Calculated properties

Crystal  Space group  System  Functional  Remark  Result
Al  Fm-3m  Ar trapped at a vacancy, Ar next to 12 Al  r2SCAN  -  vibrational energy ħω of Ar in the fixed host (lowest of three modes) 21 meV; vibrational energy ħω of Ar in the fixed host (middle of three modes) 21 meV; vibrational energy ħω of Ar in the fixed host (highest of three modes) 21 meV
*AlClF2 → *AlClF + *F on NiAl(100) (Al-terminated)  -  -  r²SCAN+rVV10//rev-vdW-DF2  the same calculation in rev-vdW-DF2 missed its lab check  activation barrier from the adsorbed reactant 0.58 eV; energy of the transition state relative to the gas-phase reactant -2.50 eV
Ge(001) 2×1 surface without co-adsorbates  -  reaction H* + Br* → HBr(g) (recombinative desorption) at neighbouring atoms of two dimers in one row (Ge-H and Sn-Br), periodic surface cell, 2.56 nm²  HSE06-D3(BJ)//r²SCAN+rVV10  r2SCAN+rVV10 missed its lab check on barriers; no saddle was found  activation barrier 1.84 eV
a-In–Ga–Zn–O with cation ratio In:Ga:Zn = 3:2:1  -  Ga atom (bonded to 4 O; 3.14 Å from the defect) at an O vacancy holding one H (charge -1; as H on metal; the missing O was bonded to 2 In, 1 Ga and 1 Zn; nearest metals Ga at 1.6 Å, In at 2.1 Å, In at 2.2 Å, Zn at 2.9 Å and Zn at 3.0 Å)  HSE06 on r²SCAN geometries  such values missed their lab check; a learned potential made the glass; it may ionize in a larger cell; metals trap two of the electrons, and in HSE06 such forms are almost never as stable as charge +1  quadrupole coupling C_Q of ⁷¹Ga 15.9 MHz